Computed values

isolated system of one neutral zirconium atom and one neutral tantalum atom, most stable electronic state found within the spin-unrestricted approach by scalar-relativistic r²SCAN → net number of unpaired spins (0.35 Å apart) 3, net number of unpaired spins (0.4 Å apart) 1, net number of unpaired spins (0.45 Å apart) 1, net number of unpaired spins (0.5 Å apart) 1, net number of unpaired spins (0.6 Å apart) 1, net number of unpaired spins (0.7 Å apart) 1
isolated system of one neutral indium atom and one neutral tungsten atom, most stable electronic state found within the spin-unrestricted approach by scalar-relativistic MP2 (remark: unlike r2SCAN's) → net number of unpaired spins (2 Å apart) 1
isolated system of one neutral bromine atom and one neutral krypton atom, most stable electronic state found within the spin-unrestricted approach by scalar-relativistic r²SCAN → net number of unpaired spins (0.7 Å apart) 1, net number of unpaired spins (0.8 Å apart) 1, net number of unpaired spins (0.9 Å apart) 1, net number of unpaired spins (1 Å apart) 1, net number of unpaired spins (1.1 Å apart) 1, net number of unpaired spins (1.2 Å apart) 1
isolated system of one neutral nitrogen atom and one neutral magnesium atom, most stable electronic state found within the spin-unrestricted approach by scalar-relativistic r²SCAN → net number of unpaired spins (0.7 Å apart) 1, net number of unpaired spins (0.8 Å apart) 1, net number of unpaired spins (0.9 Å apart) 1, net number of unpaired spins (1 Å apart) 1, net number of unpaired spins (1.1 Å apart) 1, net number of unpaired spins (1.2 Å apart) 1
isolated system of one neutral chromium atom and one neutral iridium atom, most stable electronic state found within the spin-unrestricted approach by scalar-relativistic r²SCAN → net number of unpaired spins (1.3 Å apart) 3, net number of unpaired spins (1.4 Å apart) 3, net number of unpaired spins (1.5 Å apart) 3, net number of unpaired spins (1.6 Å apart) 3, net number of unpaired spins (1.8 Å apart) 3
isolated system of one neutral beryllium atom and one neutral aluminum atom, most stable electronic state found within the spin-unrestricted approach by scalar-relativistic ωB97M-V (remark: unlike r2SCAN's) → net number of unpaired spins (0.7 Å apart) 1, net number of unpaired spins (0.8 Å apart) 1, net number of unpaired spins (0.9 Å apart) 1, net number of unpaired spins (1 Å apart) 1, net number of unpaired spins (1.1 Å apart) 1, net number of unpaired spins (1.8 Å apart) 1
an isolated pair of neutral F and Co atoms, lowest electronic state found, spin-unrestricted by scalar-relativistic ωB97M-V (remark: unlike r2SCAN's) → net number of unpaired spins (0.2 Å apart) 0.00
isolated system of one neutral silicon atom and one neutral zirconium atom, most stable electronic state found within the spin-unrestricted approach by scalar-relativistic LDA (remark: unlike r2SCAN's) → net number of unpaired spins (1.4 Å apart) 0.00, net number of unpaired spins (1.5 Å apart) 0.00
isolated system of one neutral nitrogen atom and one neutral gallium atom, most stable electronic state found within the spin-unrestricted approach by scalar-relativistic r²SCAN → net number of unpaired spins (0.9 Å apart) 0.00, net number of unpaired spins (1 Å apart) 0.00, net number of unpaired spins (1.1 Å apart) 0.00, net number of unpaired spins (1.2 Å apart) 0.00, net number of unpaired spins (1.3 Å apart) 0.00, net number of unpaired spins (1.4 Å apart) 0.00
an isolated pair of neutral As and La atoms, lowest electronic state found, spin-unrestricted by scalar-relativistic r²SCAN (remark: spin-contaminated, so the true ground state's may differ) → net number of unpaired spins (1.6 Å apart) 0.00, net number of unpaired spins (1.8 Å apart) 0.00
an isolated pair of neutral K and Kr atoms, lowest electronic state found, spin-unrestricted by scalar-relativistic CCSD(T) (remark: unlike r2SCAN's) → net number of unpaired spins (1.1 Å apart) 1
isolated system of one neutral aluminum atom and one neutral selenium atom, most stable electronic state found within the spin-unrestricted approach by scalar-relativistic ωB97M-V (remark: unlike r2SCAN's) → net number of unpaired spins (0.3 Å apart) 1, net number of unpaired spins (0.35 Å apart) 1